DFT (r2SCAN) gives FeSi3 (space group Cmce) (remark: the magnetic order is undecided) a magnetic moment per atom of 0.00 Bohr magnetons per atom.

DFT (r2SCAN) predicts that ScMo (space group P4/nmm) has a magnetic moment per atom of 0.00 Bohr magnetons per atom.

DFT (r2SCAN) predicts that Ga₂RhV (space group P2₁, no. 4) has a magnetic moment per atom of 0.00 Bohr magnetons per atom.

DFT (r2SCAN) gives Ba3Fe4Zn2As4P2 (space group I4mm) a magnetic moment per atom of 0.00 Bohr magnetons per atom.

r2SCAN+U gives Fe₂NF₃ (space group P2₁/c, no. 14) a magnetic moment per atom of 0.00 Bohr magnetons per atom.

DFT (r2SCAN) predicts that NiLa₂SrTe₅ (space group Pnma, no. 62) has a magnetic moment per atom of 0.00 Bohr magnetons per atom.

r2SCANh predicts that CoLaO₃ (space group P1̄, no. 2) has a magnetic moment per atom of 0.40 Bohr magnetons per atom. Measurements on CoLaO3 (phase not stated) find a saturation moment per atom of 0.14 μB (epitaxial film under tensile strain).

DFT (r2SCAN) gives InPdLa₃S₇ (space group P6₃, no. 173) a magnetic moment per atom of 0.17 Bohr magnetons per atom.

r2SCAN+rVV10 predicts that TaOI₂Cl (space group C2/m, no. 12) has a magnetic moment per atom of 0.00 Bohr magnetons per atom.

DFT (r2SCAN) predicts that ilmenite-type MnCoO₃ has a magnetic moment per atom of 0.00 Bohr magnetons per atom. Experiment gives it a saturation moment per atom of 0.14 μB (ilmenite, approximate, per formula unit).

DFT (r2SCAN) gives Al₄PtGe₅ (space group P3̄m1, no. 164) a magnetic moment per atom of 0.00 Bohr magnetons per atom.

r2SCAN+rVV10 gives CuZrSbO5 (space group Cc) a magnetic moment per atom of 0.00 Bohr magnetons per atom.

DFT (r2SCAN) gives Ir₂Ni₂Ca₃SrO₁₂ (space group Pnn2, no. 34) a magnetic moment per atom of 0.00 Bohr magnetons per atom.

r2SCAN+rVV10 predicts that HgSe (space group Pnma, no. 62) has a magnetic moment per atom of 0.00 Bohr magnetons per atom.

hybrid DFT (HSE06) gives IrMgBiKO₆ (space group R3, no. 146) (remark: the magnetic order is undecided) a magnetic moment per atom of 0.00 Bohr magnetons per atom.

DFT (r2SCAN) gives CaPt2Si (space group Cmcm) a magnetic moment per atom of 0.00 Bohr magnetons per atom.

r2SCAN+rVV10 gives Si2CO6 (space group I41/amd) a magnetic moment per atom of 0.00 Bohr magnetons per atom.

r2SCAN+U+rVV10 predicts that SnCoF₇ (space group R3̄, no. 148) has a magnetic moment per atom of 0.00 Bohr magnetons per atom.

r2SCAN+rVV10 gives NiGaSbS4 (space group Pmc21) a magnetic moment per atom of 0.00 Bohr magnetons per atom.

DFT (r2SCAN) gives MoYO₃ (space group Pnma, no. 62) a magnetic moment per atom of 0.00 Bohr magnetons per atom.

r2SCAN+rVV10 gives GeV₃OS₄ (space group Pbam, no. 55) a magnetic moment per atom of 0.00 Bohr magnetons per atom.

DFT (r2SCAN) gives IrTiP (space group P6₃mc, no. 186) a magnetic moment per atom of 0.00 Bohr magnetons per atom.

r2SCAN+U gives PdCu₃O₄ (space group Fmmm, no. 69) a magnetic moment per atom of 0.00 Bohr magnetons per atom.

DFT (r2SCAN) predicts that Cu₃RuSi₃ (space group P2₁/m, no. 11) has a magnetic moment per atom of 0.00 Bohr magnetons per atom.

DFT (r2SCAN) predicts that Ga5Ge2Bi (space group Pm) has a magnetic moment per atom of 0.00 Bohr magnetons per atom.

DFT (PBEsol) predicts that Ga₃Zn₂Ge₅ (space group P3̄m1, no. 164) has a magnetic moment per atom of 0.00 Bohr magnetons per atom.

DFT (r2SCAN) gives BaSn2AsN (space group C2/c) a magnetic moment per atom of 0.00 Bohr magnetons per atom.

r2SCAN+U gives Fe₂Mn₅O₈ (space group P1, no. 1) a magnetic moment per atom of 0.00 Bohr magnetons per atom.

DFT (r2SCAN) gives Th₂CrN₄ (space group I4/mmm, no. 139) (remark: the magnetic order is undecided) a magnetic moment per atom of 0.00 Bohr magnetons per atom.

DFT (r2SCAN) predicts that Al₃Ni₄Mn₂ (space group I4/mmm, no. 139) has a magnetic moment per atom of 0.00 Bohr magnetons per atom.

DFT (r2SCAN) gives Fe₂Ta₃Si (space group Cmcm, no. 63) (remark: the magnetic order is undecided) a magnetic moment per atom of 0.00 Bohr magnetons per atom.

hybrid DFT (HSE06) gives MoNbBa₂O₆ (space group P6₃/mmc, no. 194) a magnetic moment per atom of 0.00 Bohr magnetons per atom.